Simulation summary

At the r2SCAN meta-GGA level, an O vacancy near the a-Al2O3/ZnO(11-20) interface (2.3 Å into the ZnO from interface 1, total charge 0, reaction: the O vacancy + H2 → 2 H on its cations) (remark: one path at one site in one model; not checked against measurements) shows a reaction energy, ΔE of -1.14 eV. At the r2SCAN meta-GGA level, wurtzite-type ZnS with magnesium substituted on 25% of the cation sites (stress-free, one quasi-random Zn36Mg12S48 cell) (remark: not checked against measurements) shows a k_t² of 0.9 %. According to r2SCAN on HSE06 geometries, the La_{Al}–C_{Al} pair in alpha-Al2O3 (R-3c) (charge +2, spin 1/2, about C1 symmetry, nucleus: La with 11 O at 2.14 to 3.05 Å, part of the defect, 2.14 Å from the atom with the most spin) has a Voronoi spin population of the atom of 0.048 electrons. According to TASK, interstitially incorporated O close to where an amorphous HfO2 film meets a single layer of MoS2 (0.1 Å into the monolayer MoS2 from interface 2, bonded to 3 Hf at charge +2, bonded to 3 Hf at charge -2) (remark: one site in one model; shallow levels aren't counted; includes a wider rearrangement of the stack; a charge that is stable in HSE06 wasn't tried in r2SCAN; the defect moves or rebonds away from this site) has a most stable charge state for EF at the valence band maximum of monolayer MoS2 of 2 e and a lowest-energy charge state when the Fermi level is at the conduction band edge of the MoS2 monolayer of 0.00 e.